DFT results

At the HSE06 on r2SCAN geometries level, niobium-doped R3m InGaZnO4 with a dopant concentration of 1.4×10²¹ cm⁻³ (11.1% of the gallium sites) (host crystal with unmixed Ga and Zn layers at its undoped r2SCAN lattice constants, regularly spaced neutral dopants on sites with mirror symmetry only, without spin-orbit effects) (remark: not checked against measurements; another form is close in energy, and other methods may prefer it; unreliable, as the coarse k-mesh may polarize the carriers falsely) shows a spin splitting of the valence band edge (minority minus majority) of 0.009 eV and a spin splitting of the conduction band edge (minority minus majority) of 0.017 eV.
According to HSE06 on r2SCAN geometries, F-43m InP with [Sn_In] = 1.2×10²¹ cm⁻³ (6.25% of In sites) (periodic dopant array, charge state q = 0, cell fixed to the undoped r2SCAN+rVV10 lattice, no SOC) (remark: not checked against measurements; unreliable, as the coarse k-mesh may polarize the carriers falsely) has a spin splitting of the valence band edge (minority minus majority) of 0.021 eV and a spin splitting of the conduction band edge (minority minus majority) of 0.102 eV.
At the HSE06 on r2SCAN geometries level, tungsten-doped R3m InGaZnO4 with a dopant concentration of 1.4×10²¹ cm⁻³ (11.1% of the zinc sites) (host crystal with unmixed Ga and Zn layers at its undoped r2SCAN lattice constants, regularly spaced neutral dopants on sites with mirror symmetry only, without spin-orbit effects) (remark: not checked against measurements; unreliable, as the coarse k-mesh may polarize the carriers falsely) shows a spin splitting of the valence band edge (minority minus majority) of 0.004 eV and a spin splitting of the conduction band edge (minority minus majority) of 0.033 eV.
At the HSE06 on r2SCAN geometries level, In:CdS in the wurtzite (P6₃mc) phase at [In] = 1.2×10²¹ cm⁻³ (6.25% of the Cd sites) (periodic dopant array, charge state q = 0, cell fixed to the undoped r2SCAN+rVV10 lattice, no SOC) (remark: not checked against measurements; unreliable, as the coarse k-mesh may polarize the carriers falsely) shows a spin splitting of the valence band edge (minority minus majority) of 0.016 eV and a spin splitting of the conduction band edge (minority minus majority) of 0.237 eV.